DFT results

Task: estimate the r²SCAN-D4//ωB97X-D3(BJ) result for the gas-phase protolysis TaH2Br3 + H2 → TaH3Br2 + HBr (remark: the same calculation in ωB97M-V missed its lab check on transition metals' reaction enthalpies).
Answer: ΔrH(298 K) 155.9 kJ/mol

When Pt (Fm-3m) is measured, the mean surface energy is 2.28 J/m² (solid at melting point).
Task: estimate the r²SCAN+rVV10 on rescaled PBEsol geometries result for the (7 0 1) face of platinum (Fm-3m) (stepped surface with (100) terraces, unreconstructed) (remark: not checked against measurements).
Answer: surface energy per unit area 2.45 J/m^2

Q: What does r²SCAN molecular dynamics give for the N recoil in boron nitride (hexagonal BN structure, atom with 3 B neighbours, 192 atoms at 0 K, lattice from r2SCAN+rVV10, recoil direction [0 -1 1 0.32] (63° from a bond), passing 1.2 Å from the B atom 2.6 Å along the path, one run with a 24.8 eV recoil)?
A: The time of maximum potential energy is 29.0 fs, the PKA displacement at the potential energy maximum is 2.79 angstrom, the minimum B–B distance reached in the cell is 2.20 angstrom, the minimum B–N distance reached in the cell is 1.30 angstrom and the minimum N–N distance reached in the cell is 1.44 angstrom.

Task: estimate the transition-state theory on HSE06-D3(BJ)//r²SCAN+rVV10 result for the reaction AsH3(g) + CH3* → AsH2* + CH4(g) (exchange with a surface group; the molecule's H atom bonds to the surface group's C atom, and the rest of the molecule stays on the surface) at a surface In atom on otherwise clean InP(111)A with the 2×2 reconstruction (P-H at a neighbouring site, 1.80 nm² periodic surface cell) (remark: not checked against measurements).
Answer: log10 of the reaction rate per free site in s⁻¹ from the gas at 1 Torr and 400 °C -0.3, log10 of the reaction rate per free site in s⁻¹ from the gas at 1 Torr and 550 °C 0.2, log10 of the reaction rate per free site in s⁻¹ from the gas at 1 Torr and 700 °C 0.5, common logarithm of the rate constant in s⁻¹ for the adsorbed reactant to cross the barrier at 400 °C 5.5, common logarithm of the rate constant in s⁻¹ for the adsorbed reactant to cross the barrier at 550 °C 6.6 and common logarithm of the rate constant in s⁻¹ for the adsorbed reactant to cross the barrier at 700 °C 7.3

Task: estimate the LAK + defect scattering theory result for a complex of a N interstitial and a La vacancy defect (N_i–Vac_La) in lanthanum disilicide (I41/amd) (remark: not checked against measurements).
Answer: isotropic average of the dilute-limit defect resistivity per at.% 29.0 μΩ cm per at.%

Task: estimate the r²SCAN+rVV10 result for the reaction GeCl2(g) → GeCl2* (addition to dangling bonds; the Ge atom bridges the two sites) at two bonded surface atoms (bare Ge and bare Ge) on otherwise hydrogen-terminated Ge(110) surface (1.36 nm² surface cell) (remark: not checked against measurements; one of the step's bonds has already formed).
Answer: E_ads of the unreacted molecule (negative = bound) -0.93 eV

Task: estimate the PBEsol ΔSCF on r²SCAN+rVV10 geometries result for a Br atom (no bond to the surface; accepting 5 H bonds from N) of reacted HBr (split into Br (with no bond to the surface) and H (on N)) on GaN(10-10) with one NH2 on each surface Ga atom and one H on each surface N atom (surface concentration Γ = 1.01 nm⁻²) (remark: its lab check passed, but had no case like this; other products may be lower).
Answer: Br 3d5/2 BE (vs. E_vac of the adsorbate-free surface, one-point calibration to experiment) 71.95 eV

Q: What does r²SCAN+rVV10 give for the etch step (*O)3Si(OH) + HF(g) + NH3(g) → (*O)2SiF(OH) + *OH + NH3(g) (HF breaking the Si-O back bond, with NH3 as the proton's relay) on amorphous SiO2 terminated with free OH groups at 1.4 per nm² (Si center with Si-O distances of 1.62, 1.63, 1.65 and 1.66 Å before reaction, 1.66 Å bond cleaved, 1.45 nm² simulation cell) (remark: this method missed its lab check on barriers; a higher saddle may lie on the way; one patch of a glass that a learned potential made; one site of one small amorphous model; the saddle covers only a later part of the step; the saddle may be that of another motion; the surface is metastable, as it has a lower form)?
A: The ΔE‡ relative to the initial state of the path is 0.22 eV and the transition-state energy minus the sum of the isolated reactant energies is -1.64 eV.

Task: estimate the ωB97X-D3(BJ) result for the gas-phase abstraction Mo(N(CH3)2)4 + CH3 → Mo(CH3NCH2)(N(CH3)2)3 + CH4.
Answer: Mo Hirshfeld charge (first product) 0.73 e, C-H distance (new bond, second product) 1.10 angstrom, C-H Mayer BO (bond formed, product 2) 1.00 and charge on the carbon centre in the second product by Hirshfeld partitioning -0.17 e

Q: What does rev-vdW-DF2//r²SCAN+rVV10 give for the reaction Hf* + 4 F* + HCl(g) → Hf vacancy + HfF3Cl(g) + HF(g) at a top Hf atom (originally bonded to 6 F) on HfF4 surface with (-111) orientation (1.78 nm² surface cell) (remark: r2SCAN+rVV10 missed its lab check on which materials etch)?
A: The ΔE_rxn per atom removed (overall reaction) is 2.55 eV.

Q: What does RPBE on rescaled r²SCAN geometries give for the bound F–vacancy pair, with the vacancy on the C site, in AlTi2C (P63/mmc) (F coordination: 6 Ti, incl. E_f(V_C) vs. elemental C, F source: F2 gas) (remark: not checked against measurements)?
A: The solution energy without ZPE correction is -0.75 eV and the E_sol incl. r2SCAN ZPE is -0.72 eV.

Q: What does harmonic transition-state theory on RPBE//rev-vdW-DF2 give for the reaction Ru(CH3)Cp(CO)2* → RuCp(CO)2* + CH3* on Ru(0001) precovered with 7.5 CO per nm² (surface cell area 1.59 nm²) (remark: may be too fast, as any rise to the separated fragments isn't counted; the reactant is unbound in this method, so this means little)?
A: The log₁₀ of the forward rate constant kf (s⁻¹) at 200 °C is 8.8, the log₁₀ of the forward rate constant kf (s⁻¹) at 300 °C is 9.6 and the log₁₀ of the forward rate constant kf (s⁻¹) at 400 °C is 10.1.